We ran DFT-LDA on a (11-20) slab of magnesium metasilicate (MgSiO3) (R3c) (d_slab = 4.9 Å) (remark: doubtful: it includes the strain energy of another functional's geometry) and found that its surface energy is 1.56 J/m2.

When the C_N defect (next to 6 W) in MoW2N3 (P-6m2) (+2% biaxial strain in the (0001) plane, 1/12 doping) is calculated with r2SCAN meta-GGA, the energy of substitution is -0.95 eV.

We ran r2SCAN meta-GGA on Cu substituting for Zr in HfZrO4 (Cmmm) (1 in 4) (remark: doubtful: the moment doesn't fit the electron count, so bands are partly filled on this k-mesh) and found that its computed largest spacing between adjacent energy levels near the Fermi level is 3.029 eV and its computed energy of the lowest unoccupied state relative to the highest occupied state is 0.000 eV.

When FeCo (R-3m) is calculated with DFT (PBEsol), the net magnetic moment μ is 2.05 Bohr magnetons per atom. When FeCo (ordered CsCl type, Pm-3m) is measured, the saturation moment per atom is 2.5 μB (298 K, atomically ordered, approximate value).

We ran r2SCAN meta-GGA on the H_i^× defect in ZrHfSi2O8 (I-4m2) (36-atom simulation cell) and found that its total magnetization of the cell is 1 μ_B.

We ran DFT-LDA on the AlMnY (100) surface (P4/nmm) (d_slab = 10.5 Å) and found that its workfunction is 3.41 eV.

We ran PBE+D3(BJ) on VZrAs2Cl2 (Pm) and found that its electronic DOS in a window of about ±0.2 eV centered on the Fermi energy is 0.521 states/eV per atom, its spin polarisation of the electronic states near the Fermi level is 66.34 % and its maximum site-projected spin moment is 0.969 μ_B.

We ran r2SCAN meta-GGA on PdPtGeSi (Pmc2_1) and found that its lattice constant a is 3.591 Å, its cell parameter along the b axis is 6.136 Å and its lattice parameter c is 5.665 Å.

When the V_Al^× defect in Al2CuIrSc4 (R-3m) (biaxial ε_∥ = +0.5% in (0001) ({111} in cubic indices), 32 atoms/cell) is calculated with DFT (PBE), the mean outward relaxation of the nearest neighbours around the defect is -0.110 Å and the displacement d_max of the most displaced host atom is 0.244 Å.

When the MoWNb (100) surface (Fmm2) (d_slab = 8.0 Å) is calculated with DFT-LDA, the electronic DOS in a window of about ±0.2 eV centered on the Fermi energy is 1.030 states/eV per atom.

When W3MoSe4S4 (Pm) is calculated with LDA+SOC (remark: doubtful: it includes the strain energy of another functional's geometry), the heat of formation is -0.81 eV atom⁻¹.

When GaAl3Sr (I-4m2) is calculated with DFT (PBE), the computed band gap E_g is 0.00 eV.

We ran MACE-MPA-0 (machine-learned potential) on the V_Sb^× defect (site 1 of 5) in Al3In3AsSb5 (Pmm2) (24-atom cell, μ_i = μ_i(pure element)) and found that its formation energy is 2.21 eV.

When GaInAs2 (Pmc2_1) is calculated with DFT (PBE), the heat of formation is -0.27 eV atom⁻¹.

We ran PBEsol+U on a (001) slab of nickel oxide (NiO) (Fm-3m) (d_slab = 10.2 Å) (remark: doubtful) and found that its electronic DOS in a window of about ±0.2 eV centered on the Fermi energy is 0.791 states/eV per atom.

When Al substituting for Ge in vacancy-ordered double perovskite Cs2GeCl6 (Fm-3m) (1 in 4) is calculated with DFT (PBE), the lattice constant a is 10.57 Å, the average distance from the impurity site to the 6 nearest atoms is 2.337 Å and the volume change per atom is -0.214 %.